Computed values

formula  space group  functional  result
Sc6Rh5Al7  P63/mcm  DFT (r2SCAN)  density of states at the Fermi level 0.49 per eV per atom
AuScSnSe3  Pnma  r2SCAN+rVV10  per-atom electron population of the occupied Au(5d) states 9.6; occupied Au 5d band centre relative to the VBM -4.20 eV; per-atom electron population of the occupied Sc(3d) states 1.6; per-atom electron population of the occupied Sn(5s) states 1.8; occupied Sn 5s band centre relative to the VBM -6.39 eV; per-atom electron population of the occupied Sn(5p) states 2.0